Simulation summary

LaB3N [I4/mmm] | r²SCAN | incompressibility 150 GPa
Ag2HgSiSe3S [Cm] | r2SCAN+rVV10 | incompressibility 46 GPa
Cs2HfSe3 [Cmcm] | r2SCAN+rVV10 | incompressibility 24 GPa
DyMoO4Br [P-1] | r2SCAN+rVV10 | incompressibility 60 GPa
RhO2 (rhodium dioxide) [Pnma] | r2SCAN+rVV10 | incompressibility 135 GPa
NaLiZn2As2 [I-42d] | r²SCAN | incompressibility 54 GPa
Sc2MoSi2 [Immm] | r²SCAN | incompressibility 126 GPa
L12 LuAl3 [Pm-3m] | r²SCAN | incompressibility 89 GPa
La2Pd2Se [P-3m1] | r²SCAN | incompressibility 61 GPa
Ba8Ta14WTcO48 [C2] | r²SCAN | incompressibility 96 GPa
Ni7Al2O10 [Pmma] | r2SCAN+U | incompressibility 208 GPa
HgBeF4 [I41/a] | r²SCAN | incompressibility 105 GPa
ordered Mg0.75Cd0.25S [P-43m] | r²SCAN | incompressibility 60 GPa
C14 HfAl2 [P63/mmc] | PBEsol | incompressibility 125 GPa
Li2Pd2Be [Immm] | r²SCAN | incompressibility 69 GPa
CaSO4 (calcium sulphate) [P6_222] | r2SCAN+rVV10 | incompressibility 69 GPa [expt.: CaSO4 (anhydrite, Cmcm): bulk modulus = 56 GPa]
RhPt2SnBi2 [P-3m1] | r2SCAN+rVV10 | incompressibility 132 GPa
HgZn2Si3As6 [C2] | r²SCAN | incompressibility 74 GPa
MgNiPt4Zn4 [P-1] | r²SCAN | incompressibility 175 GPa
ZnThN2 [R-3m] | r2SCAN+rVV10 | incompressibility 153 GPa
Zr3N4 [R-3m] | PBEsol | incompressibility 216 GPa [expt.: Zr3N4 (cubic (c-Zr3N4), I-43d): bulk modulus = 219 GPa]
Zn2AlO2(BO3) [Pbam] | r²SCAN | incompressibility 193 GPa
V2O5 (vanadium(V) oxide) [C2/m] | r2SCAN+rVV10 | incompressibility 78 GPa [expt.: V2O5 (Pmmn): bulk modulus = 50 GPa]
Zr3Ta2Ga3C [P63/mcm] | PBEsol | incompressibility 160 GPa
ordered Hg0.5Cd0.5P2 [P2_1/c] | r2SCAN+rVV10 | incompressibility 63 GPa
AgCuGaBS4 [P2221] | r2SCAN+rVV10 | incompressibility 94 GPa
Sr2Zr3N5 [P63/mmc] | r²SCAN | incompressibility 173 GPa
ordered In0.75Ga0.25N [Pmn2_1] | r2SCAN+rVV10 | incompressibility 156 GPa
ordered Hf0.5Ti2.5C2N [P3m1] | r²SCAN | incompressibility 267 GPa
ReSi (rhenium monosilicide) [P2_13] | PBEsol | incompressibility 269 GPa
GdHf7O15F [P1] | r²SCAN | incompressibility 199 GPa
Ti13Ir8Sn3O3 [R-3m] | r²SCAN | incompressibility 194 GPa